Simulation summary

Crystal, Space group, System, Method, Result
CaInAlS4, #63, -, r2SCAN meta-GGA, lattice parameter a 7.553 angstrom; lattice parameter b 11.59 angstrom; lattice parameter c 7.733 angstrom
W2Ir3Co3, #187, -, DFT (PBEsol), lattice parameter a 5.349 angstrom; lattice parameter c 4.184 angstrom
Sn5S2Se8, #12, -, HSE06+D3, lattice parameter a 14.28 angstrom; lattice parameter b 3.782 angstrom; lattice parameter c 14.48 angstrom; ρ_calc 5.476 g/cm^3; avg. NN distance r_NN 2.644 angstrom; lattice parameter β (conventional cell) 91.84 degrees
Fe2Co, #69, -, DFT (PBEsol), lattice parameter a 2.787 angstrom; lattice parameter b 3.970 angstrom; lattice parameter c 11.88 angstrom; ρ_calc 8.625 g/cm^3; avg. NN distance r_NN 2.413 angstrom; shortest interatomic contact 2.413 angstrom
Ca2Pd3Ag, #166, "Y_Ca, x_Y = 25%", r2SCAN meta-GGA, lattice parameter a 5.533 angstrom; lattice parameter c 13.15 angstrom; avg. dopant–NN distance (16 neighbors) 3.242 angstrom; change in average atomic volume -0.373 %
InGaN2, #7, "As_N (site 3 of 4), 1 of 16 replaced", r2SCAN meta-GGA, lattice parameter a 6.550 angstrom; lattice parameter b 5.845 angstrom; lattice parameter c 6.505 angstrom; avg. dopant–NN distance (4 neighbors) 2.397 angstrom; change in average atomic volume 4.302 %
PdAuSn4, #123, -, r2SCAN meta-GGA, lattice parameter a 4.657 angstrom; lattice parameter c 6.635 angstrom
PdNi2Au3Sn6, #164, -, r2SCAN meta-GGA, lattice parameter a 4.138 angstrom; lattice parameter c 16.29 angstrom; ρ_calc 10.50 g/cm^3; avg. NN distance r_NN 2.661 angstrom; shortest interatomic contact 2.629 angstrom